DFT results

rev-vdW-DF2 run on 2H-MoS2 in P63/mmc finished: ΔE_f = -1.0 eV/atom; vs experiment: formation enthalpy = -276 kJ/mol